Computed values

amorphous Ga-Zn-O with Ga:Zn = 5:1, O atom (bonded to 4 Ga; 2.93 Å from the defect) at an O vacancy holding two H (charge +2; as one H on metal and a hydroxyl; the missing O was bonded to 3 Ga; nearest metals Ga at 1.9 Å, Ga at 2.0 Å, Ga at 2.1 Å, Zn at 3.0 Å and Ga at 3.1 Å) by DFT (r2SCAN) (remark: such values missed their lab check; a learned potential made the glass) => ¹⁷O QCC (C_Q) 3.10 MHz, quadrupole asymmetry parameter η 0.73
pristine Ru(0001) slab, band of the rock of CH3 bonded to Al (the lower in wavenumber of 2 such; one mode per cell) at the reacting site after the step AlMe2(OiPr) → AlMe(OiPr)* + Me*, 1.0 nm² cell by DFT-PBEsol (remark: such values missed their lab check in r2SCAN+rVV10; the product may have lower forms) => band position (harmonic approximation) 587 cm⁻¹
monoclinic HfO2 in P21/c, Ti on Hf's site next to interstitial H, net spin 1 μB at charge 0 and 0 μB at charge -1, in a metastable form at charge 0 by HISS + one-dimensional multiphonon theory with HSE06 coupling (remark: one charge is never the lowest (negative U); a lower electronic state was found; one vibration describes it poorly; the host also self-traps holes; other routes probably dominate; such values missed their lab check badly, and real capture can be far faster) => hole trapping cross-section at 300 K, direct multiphonon mechanism, trap charge -1 before capture 4.7e-19 cm²
three-pulse thermal ALD process for CoSi2 with CoH(PF3)4 first, SiHCl3 second and H2 third on Co- and Si-co-terminated CoSi2(110), doses: 10 Pa for 2 s then 100 Pa for 10 s then 100 Pa for 10 s, with 5 s purges by a mean-field microkinetic model on rev-vdW-DF2 (worse than guessing on published processes) (remark: this model missed its lab check; growth from the precursor alone may be false; some by-products' volatility is assumed; no growth of CoSi2, with solid Co2P favoured; that may be false, as this functional puts deposition too far uphill) => net Co loading per cycle at T = 300 °C 0.00 atoms/nm², net Si loading per cycle at T = 300 °C 0.00 atoms/nm², net Co loading per cycle at T = 400 °C -0.0074 atoms/nm², net Si loading per cycle at T = 400 °C -0.015 atoms/nm²
bare cubic TaN(100), distorted, C atom (bonded to H, N and 2 C; one of 2 alike) of intact adsorbed SiH3(NiPr2), coverage 0.65 per nm² by r2SCAN ΔSCF on r2SCAN+rVV10 geometries (remark: not checked against measurements; the thin slab distorts; the surface is metastable, as it has a lower form; the slab is probably too thin, so it may be 0.4 eV off; at best metastable, as a reacted form is lower) => initial-state part of the C 1s shift (relative to C bonded to H, N and 2 C in gaseous SiH3(NiPr2), after adding the adsorbate-free surface's work function) 0.24 eV
hydrogen interstitial (H_i) in a-In-Hf-Zn-O with In:Hf:Zn = 3:1:2, charge -1, with H bonded to In at 1.89 Å, In at 1.94 Å, and 2.40 Å from the nearest O by DFT (r2SCAN) (remark: a learned potential made the glass; this method's wavenumbers just missed their lab check) => highest hydrogen mode frequency, harmonic 1430 cm⁻¹, QB(H) -0.48 e
bare (001) surface of C54-TiSi2, C atom (bonded to 2 H, O and C; one of 4 alike) of intact adsorbed Si(OEt)4, coverage 0.64 per nm² by PBEsol ΔSCF on r2SCAN+rVV10 geometries (remark: its lab check passed, but had no case like this; the thin slab distorts; the surface is metastable, as it has a lower form) => C 1s BE (vs. EF, one-point calibration to experiment) 286.55 eV
α-cristobalite SiO2(101) surface with 4.9 single silanol groups per nm², band of the Hf-Cl stretch of Cl bonded to Hf (2 modes per cell) at the reacting site after the step O-HfCl3* + H2O2 → O-HfCl2(OOH)* + HCl (earlier: HfCl4 binds at O-H and loses Cl as HCl), 1.6 nm² cell by r2SCAN+rVV10 (remark: the product may have lower forms) => average bond length for the stretching mode 2.369 angstrom, Cartesian force constant of the bonded pair projected onto the bond axis 11.7 eV/Å²
the aqueous oxidation of the Si-Si bond of SiF2-Si on an edge of a ten-atom cage cut from silicon and capped with H, as on a (100) face (a cluster model of silicon) by H2O2 with HF, 3 further explicit waters, etchant at 1 mol/L, its parts already together, multistep oxidation by PBE0-D3(BJ)/SMD//B3LYP-D4 (remark: this method missed its lab check) => effective activation Gibbs energy at 25 °C (maximum rise above the lowest preceding minimum, reactants included) 48.2 kJ mol⁻¹, log10 of the Eyring rate constant per bond (s⁻¹) at 25 °C and 1 M preassociated etchant 4.3
pristine rhodium (111) substrate, surface Rh atom (bonded to 9 Rh, and to Cl of the adsorbate; level with the adsorbate-free surface's top heavy atom; one of 6 alike) beside reacted MoOCl4 (split into Cl2MoO (on Rh) and 2 × Cl (on Rh)), coverage 1.01 per nm² by r2SCAN on r2SCAN+rVV10 geometries (remark: other products may be lower) => Bader charge on Rh in the ground state 0.07 e, Bader charge of Rh with the core hole (hole charge included) -0.05 e, difference between the highest and lowest initial-state Rh 3d5/2 shifts of like atoms 0.18 eV
a-InGaZnO4 obtained at a quenching rate of 3 K ps⁻¹, O atom (bonded to 2 In and 2 Ga; to 2 In and 1 Ga without the defect; 2.99 Å from the defect) at an O vacancy holding one H (charge -1; as H on metal; the missing O was bonded to 2 In and 2 Zn; nearest metals In at 1.7 Å, Zn at 1.9 Å, In at 2.1 Å, Zn at 2.4 Å and Ga at 3.4 Å) by DFT (r2SCAN) (remark: not checked against measurements; a learned potential made the glass; it may ionize in a larger cell; metals trap two of the electrons, and in HSE06 such forms are almost never as stable as charge +1; without the cell's charged background, about 0.2 eV higher per unit of positive charge; with the core hole its sign may differ) => initial-state ΔBE(O 1s) vs. the O mean in the defect-free film 0.35 eV, O 1s binding energy shift without final-state effects, relative to the same atom in the absence of the defect 0.34 eV
aqueous-phase conversion of [Ru(CH3N5)2(OH)2(H2O)2]⁺ to [Ru(CH2N5)(CH3N5)(OH)2(H2O)2] with release of H⁺, ligand, in any protonation state: 5-aminotetrazolate by ωB97M-V/SMD//B3LYP-D4 with no outer waters and a literature proton hydration energy (remark: this method missed its lab check; the method's mean absolute error on like measurements is 4.1 log units) => −log Ka at 25 °C 3.7, standard reaction free energy ΔG° at 25 °C 21.0 kJ mol⁻¹
Hf(NH2)F2* dissociation into HfF2* and NH2* on the Hf/N-terminated HfN(100) surface by harmonic transition-state theory on rev-vdW-DF2 (remark: this method missed its lab check on barriers) => log₁₀ of the forward rate constant kf (s⁻¹) at 200 °C 1.2, log₁₀ of the forward rate constant kf (s⁻¹) at 300 °C 3.2, log₁₀ of the forward rate constant kf (s⁻¹) at 400 °C 4.5, common logarithm of the rate constant of the back reaction in s⁻¹ per site, at 300 °C and unit coverages 9.0
monoclinic Ga2O3, beryllium–chlorine defect pair (BeGa–ClO), in its lowest form at each charge by DFT (r2SCAN) (remark: not checked against measurements) => defect relaxation volume in charge state +1 at EF = E_VBM 2.8 Å³, Ω_rel for q = +1 with EF at the conduction-band minimum 10.0 Å³
formation of C* and O* from surface-bound CO on the (110) facet of Mo with preadsorbed Br at an areal density of 6.2 nm⁻², 1.12 nm² cell by rev-vdW-DF2 (remark: this method missed its lab check on clean surfaces' barriers; the barrier may be too high, as the path starts above the reactants' lowest state) => Ea from the adsorbed reactant 1.03 eV, transition-state energy relative to the separately adsorbed products 2.52 eV, coverage-induced shift of the transition-state energy from its clean-surface value, both relative to the gas phase 0.29 eV
Ge-Si bond oxidation in an aqueous medium with H2O2 as the oxidizing agent (SiGe represented by a GeH2(SiH3)-SiH3 cluster), 2 further explicit waters, etchant at 1 mol/L, multistep oxidation by DLPNO-CCSD(T)/CBS//B3LYP-D4 plus ωB97M-V/SMD solvation (remark: this method missed its lab check) => reactant-complex free energy at 25 °C, referenced to the free reactants 28.4 kJ mol⁻¹, free energy of the intermediate before bond cleavage with respect to the isolated reactants at 25 °C 132.5 kJ mol⁻¹, Gibbs energy of the second transition state relative to the separated reactants (Ge-O forms, Ge-Si breaks, O-O breaks and H transfer, 25 °C) 142.0 kJ/mol, G(product complex) − G(separated reactants) at 25 °C -405.7 kJ mol⁻¹
zircon-type ZrSiO4, fluorine–hydrogen defect pair (F_O–H_i), charge +1, spin 1/2, about C1 symmetry, nucleus: O with 1 Si at 1.61 Å and 2 Zr at 2.20 to 2.23 Å, 2.2 Å from the atom with the most spin by r2SCAN on HSE06 geometries (remark: this charge is never the stable one; in a test radical the isotropic part was over 25% off the all-electron value) => a_iso(¹⁷O) -1.64 MHz, ¹⁷O dipolar hyperfine coupling T (A∥ = a_iso + 2T) -1.94 MHz
a-Ta2O5 with OH coverage of 4.7 nm⁻², surface O atom (bonded to H and Ta, and to Al of the adsorbate; 0.8 Å below the adsorbate-free surface's top heavy atom) beside the adsorbed product of the step O-H* + O-AlMeCl* → (O)2AlCl* + CH4 (earlier: AlMe2Cl monomer binds at O-H and loses Me as CH4), coverage 0.79 per nm² by HSE06 ΔSCF on r2SCAN+rVV10 geometries (remark: its lab check passed, but had no case like this; one small patch, and a learned potential made the glass; the surface is metastable, as it has a lower form; the product may have lower forms) => EB(O 1s) (adsorbate-free surface E_vac = 0, calibrated to one experimental line) 537.69 eV, ΔBE(O 1s) vs. the substrate peak 2.38 eV
amorphous In-Ga-O with In:Ga = 3:1, O atom (bonded to 3 In; 1.71 Å from the defect) at an O vacancy holding two H (charge +2; as one H on metal and a hydroxyl; the missing O was bonded to 3 In and 1 Ga; nearest metals Ga at 2.0 Å, In at 2.1 Å, In at 2.2 Å, In at 2.4 Å and In at 3.6 Å) by DFT (r2SCAN) (remark: not checked against measurements; a learned potential made the glass; without the cell's charged background, about 0.2 eV higher per unit of positive charge; with the core hole its sign may differ) => initial-state ΔBE(O 1s) vs. the O mean in the defect-free film 0.16 eV, O 1s binding energy shift without final-state effects, relative to the same atom in the absence of the defect 0.46 eV
gaseous Cr(CO)5(CNMe)⁺, cation of: pentacarbonyl(methyl isocyanide)chromium by ωB97M-V//ωB97X-D3(BJ) => spin multiplicity of the lowest electronic state 2
gas-phase abstraction Pt(CH3)3Cp + O → Pt(CH2)(CH3)2Cp + OH by transition-state theory with Eckart tunneling on r2SCAN-D4//ωB97X-D3(BJ) (remark: not checked against measurements) => common logarithm of the high-pressure limiting rate coefficient in cm³ molecule⁻¹ s⁻¹ at 100 °C -9.2, common logarithm of the high-pressure limiting rate coefficient in cm³ molecule⁻¹ s⁻¹ at 200 °C -9.2, common logarithm of the high-pressure limiting rate coefficient in cm³ molecule⁻¹ s⁻¹ at 300 °C -9.2, common logarithm of the high-pressure limiting rate coefficient in cm³ molecule⁻¹ s⁻¹ at 400 °C -9.4
hexagonal BN, beryllium–silicon defect pair (BeB–SiB), at the measured lattice, charge -1, spin 1/2, about C1 symmetry, nucleus: Be with 3 N at 1.54 to 1.58 Å, part of the defect, 2.51 Å from the atom with the most spin by DD-PBE0 on HSE06 geometries (remark: this charge is never the stable one) => isotropic ⁹Be HFCC a_iso 0.35 MHz, axial hyperfine constant (A∥ − a_iso)/2 of the ⁹Be nucleus -0.43 MHz, CQ(⁹Be) 2.41 MHz, spin density integrated over the atom's Voronoi cell 0.004 electrons
YAl3N4 in Cm, #8, substitutional vanadium impurity at the aluminum site, an ordered alloy, on the 2a site with 4 N neighbours at a mean 1.95 Å by G0W0@r2SCAN + r2SCAN relaxation energies (remark: less sure for a partly filled d or f shell; the host's gap may be too narrow; not converged with the cell's size; not checked against measurements) => (+1/+2) defect level above the top of the valence band 1.63 eV
IrCl(CO)3* → IrCl(CO)2* + CO* on Ir(111) precovered with 7.8 O atoms/nm², 1.03 nm² cell by harmonic transition-state theory on RPBE//rev-vdW-DF2 (remark: the layer rearranges into a higher form than its reference, and a lower one may exist; may be too fast, as any rise to the separated fragments isn't counted) => log₁₀ of the forward rate constant kf (s⁻¹) at 200 °C 8.3, log₁₀ of the forward rate constant kf (s⁻¹) at 300 °C 9.1, log₁₀ of the forward rate constant kf (s⁻¹) at 400 °C 9.6, log10 of the reactive sticking probability at 300 °C, assuming no blocking by the layer -9.3
hydroxylated wurtzite ZnO(10-10), with 3.0 terminal OH, 3.0 bridging OH and 3.0 H2O per nm², reaction O-H* + ZnEt2 → O-ZnEt* + C2H6 (first ligand exchange), 1.34 nm² cell by RPBE//r2SCAN+rVV10 (remark: r2SCAN+rVV10 missed its lab check on barriers) => activation energy from the adsorbed state 0.57 eV, ETS relative to separated reactants 1.14 eV, energy barrier of the reverse surface reaction, from adsorbed products 1.68 eV, maximum uphill energy along the full pathway through desorption, from any state to any later one 1.14 eV
gas-phase protolysis Cu(dmap)2 + (CH3)2NNH2 → Cu(CH3N(CH3)NH)(dmap) + Hdmap, Hdmap: 1-dimethylamino-2-propanol, dmap: 1-dimethylamino-2-propoxide by ωB97M-V//ωB97X-D3(BJ) => Eckart tunnelling factor κ at 100 °C for the highest TS 1, Eckart tunnelling factor κ at 200 °C for the highest TS 1, Eckart tunnelling factor κ at 300 °C for the highest TS 1, Eckart tunnelling factor κ at 400 °C for the highest TS 1
(100) surface of β-ZrF4, ligand transfer F* + SOCl2 → Cl* + SOFCl, which hands Cl to a top Zr atom (originally bonded to 6 F), 1.54 nm² cell by rev-vdW-DF2//r2SCAN+rVV10 (remark: r2SCAN+rVV10 missed its lab check on barriers; a higher saddle may lie on the way; a lower path may exist) => activation energy from the adsorbed state 1.00 eV, transition state energy with respect to the separated reactants 0.23 eV, transition-state energy relative to the adsorbed products 0.22 eV, effective activation energy Ea,eff (largest uphill climb from any state to a later one, desorption included) 1.06 eV
ZrN in Fm-3m, randomly placed W atoms on Zr sites, 12.0 per 100 lattice sites, or 24% of the Zr sites by DFT-PBEsol => mass density 9.35 g/cm3, volume change relative to the perfect crystal with the same number of lattice sites (uncertainty at least 0.5 percentage points) -4.2 %
AlN (wurtzite), Ca content 16.7% and Zr content 16.7% of cation sites, (0001) film at 0% biaxial strain, one quasi-random Al32Ca8Zr8N48 cell, uniform polarization reversal through the layered hexagonal structure by HSE06 on r2SCAN+rVV10 geometries (remark: not checked against measurements) => ΔEsw (switching barrier) 305.1 meV per formula unit
amorphous indium gallium zinc oxide with an atomic ratio of In:Ga:Zn = 2:1:1, Ga atom (bonded to 4 O; 3.26 Å from the defect) at an O vacancy (charge 0; the missing O was bonded to 3 In and 1 Zn; nearest metals In at 1.8 Å, Zn at 2.1 Å, In at 2.3 Å, In at 2.3 Å and Ga at 3.3 Å) by DFT (r2SCAN) (remark: not checked against measurements; a learned potential made the glass; with the core hole its sign may differ) => initial-state ΔBE(Ga 1s) vs. the Ga mean in the defect-free film 0.14 eV, Ga 1s binding energy shift without final-state effects, relative to the same atom in the absence of the defect 0.09 eV
amorphous Si-O-C network in which 9% of the atoms are C and none are H (model stoichiometry Si42C10O64), reaction Si-C + CH3OH → Si-OCH3 + H-C of one molecule with one Si-C bond, at one 2.05 Å bond picked for a low transition state, with the attacked Si bonded to 2 O and 2 C, and the leaving C to 4 Si at angles of 100°, 101° and 113° to the bond by PBE0-D3(BJ) on r2SCAN+rVV10 geometries (remark: barely checked against measurements; the glass is a bond-switching model; probably about 0.2 eV too low, to judge by coupled cluster on molecules) => ΔE‡ (relative to the separated gas molecule and glass) 0.30 eV, activation energy relative to the molecule's lowest-energy state next to the bond 0.81 eV
rutile GeO2 in P42/mnm, interstitial Co, with the pure elements as reservoirs by r2SCAN with HSE06 band edges (remark: a lower state may be missing; not checked against measurements) => defect formation energy E^f for a mid-gap Fermi level 1.94 eV, favored charge state for the Fermi level at the gap center 2 e